Crystal; Space group; experimental value; Theory; Formation energy [eV/atom]
Cr₂TlRbO₈; C2/m; -; r2SCAN+rVV10; -1.72
ScCl₃; R3̄; formation enthalpy = -925.1 kJ/mol, or -2.397 eV/atom (298 K); r2SCAN; -2.44
MgHgIn; P4mm; -; PBEsol; -0.16
LuYO2Cl2; P4mm; -; r2SCAN; -3.37
SrSn2N2; R3m; -; r2SCAN; -0.25
Ru₂SrP₂; I4/mmm; -; r2SCAN; -1.04
ZnRh₂Hf; Fm3̄m; -; r2SCAN; -0.90
TaNbB2O8; I-4m2; -; r2SCAN; -2.86